Computed values

Within r2SCAN+D3(BJ), monoclinic Ba2SrZn3O6 (barium strontium zinc oxide) (C2) is found to have a computed band gap of 2.85 eV. monoclinic BrCs5F4 (C2/m) was studied in DFT (r2SCAN) (remark: doubtful), where its hole mass (harmonic mean over directions) equals 2.840 m_e. Within OFR2, trigonal intermetallic Pt3In2Cu (P-3m1) is found to have a density of states within about 0.2 eV of the Fermi level of 0.404 states/eV per atom. Within DD-r2SCANH, vacancy-ordered double perovskite Br6Cs2Ti (constrained to the Cs2ZrBr6 lattice) is found to have a computed band gap of 4.15 eV. In the lab, unstrained Br6Cs2Ti (Fm-3m) shows a band gap of 1.8 eV (quasi-direct). Within PET-OMat-S (machine-learned potential), orthorhombic AsBr5CsRb (Imm2) is found to have a shear modulus (Hill average) of 4.25 GPa, a Young's modulus (Hill average) of 10.85 GPa, a highest zone-centre vibration of the computed cell of 260.9 cm⁻¹, an energy of mixing from Cs2AsBr5 and Rb2AsBr5 in the I4mm structure of 2.088 meV/atom, a Poisson's ratio (Hill average) of 0.276 and a longitudinal speed of sound in a polycrystal of 1.987 km/s. trigonal InAl3Sb4 (indium aluminum antimonide) (P3m1) was studied in DFT (r2SCAN), where its computed band gap equals 0.96 eV. Within DFT (r2SCAN), rhombohedral Sc3Sb2 (scandium antimonide) (R-3m) (constrained to the Sc3Bi2 lattice) is found to have a lowest optical phonon at the zone centre (negative if imaginary) of 45.82 cm⁻¹. Within DFT-PBEsol, triclinic Ba3O4S5Sc2Zr (P1) is found to have a bulk modulus of 59 GPa. tetragonal intermetallic ScTiAg4 (P4/mmm) was studied in hybrid DFT (HSE06), where its computed band gap equals 0.00 eV. hexagonal intermetallic V3Pd4 (P6/mmm) was studied in DFT (LDA), where its density of states within about 0.2 eV of the Fermi level equals 0.820 states/eV per atom. Sr2MgAg (P4mm) was studied in r2SCAN+SOC, where its energy of formation equals -0.09 eV/atom. Within MACE-MPA-0 (machine-learned potential), AuAl6Si2 (P-62m) (remark: without LO-TO splitting) is found to have a top optical phonon of 342 cm-1. Within DFT-PBEsol, hexagonal intermetallic TiRhSn (P63/mmc) (remark: without LO-TO splitting) is found to have a top optical phonon of 269 cm-1. Within hybrid DFT (HSE06), tetragonal intermetallic SrLa2Hg3 (P4/mmm) (+1.5% [100]/[001] shear strain) is found to have a lowest optical phonon at the zone centre (negative if imaginary) of 40.06 cm⁻¹. tetragonal MnZnS2 (manganese zinc sulfide) (P-4m2) was studied in hybrid DFT (HSE06), where its net moment equals 0.00 μB/atom. Within DFT (r2SCAN), Y6InBiO2 (Fm-3m) (+1% uniaxial strain along [110]) is found to have a lowest optical phonon at the zone centre (negative if imaginary) of 58.75 cm⁻¹. Cs2CdSnCl6 (Fm-3m) was studied in WC, where its mean electron mass equals 0.30 m_e. tetragonal CsLiS (cesium lithium sulfide) (P4/nmm) was studied in DFT-PBEsol, where its shear modulus (Hill average) equals 15.15 GPa, its Young's modulus (Hill average) equals 37.13 GPa, its elastic constant C11 equals 47.23 GPa, its elastic constant C12 equals 12.04 GPa and its elastic constant C13 equals 15.90 GPa. Within DFT (r2SCAN), monoclinic BrIn2S4Sc (C2/m) is found to have a computed band gap of 0.59 eV. tetragonal intermetallic BaCaLa2Cu (P4/mmm) was studied in DFT-PBEsol, where its resistivity times mean free path, ρλ (in the basal plane) equals 26.40 10⁻¹⁶ Ω m², its resistivity times mean free path, ρλ (along c) equals 15.61 10⁻¹⁶ Ω m², its Poisson's ratio (Hill average) equals 0.297, its longitudinal speed of sound in a polycrystal equals 3.106 km/s, its transverse speed of sound in a polycrystal equals 1.669 km/s and its elastic Debye temperature equals 166.2 K. WInO4 (Cmmm) (+3% biaxial strain in the (001) plane) was studied in DFT-PBEsol, where its lowest optical phonon at the zone centre (negative if imaginary) equals 103.4 cm⁻¹. cubic Sr2RuH6 (strontium ruthenium hydride) (Fm-3m) (biaxial ε_∥ = +1%, (001) plane) was studied in r2SCAN+D3(BJ)-ATM, where its lowest optical phonon at the zone centre (negative if imaginary) equals 134.1 cm⁻¹, its mean electronic relative permittivity equals 4.002, its long-wavelength refractive index (mean over directions) equals 2.000 and its birefringence (extraordinary less ordinary index) equals -0.004. Within DFT-PBEsol, tetragonal intermetallic LaHfNi (P4/nmm) is found to have a lowest optical phonon at the zone centre (negative if imaginary) of 62.82 cm⁻¹, a resistivity from phonons at 300 K (in the basal plane) of 28.12 μΩ cm, a resistivity from phonons at 300 K (along c) of 20.00 μΩ cm, an electron-phonon coupling constant λ of 0.481 and an electrons' mean free path at 300 K of 4.842 nm. KLiBeTe2 (P3m1) was studied in DFT-PBEsol, where its hole mass (harmonic mean over directions) equals 0.454 m_e, its shear modulus (Hill average) equals 15.38 GPa, its Young's modulus (Hill average) equals 39.09 GPa, its elastic constant C11 equals 50.73 GPa and its elastic constant C12 equals 22.83 GPa.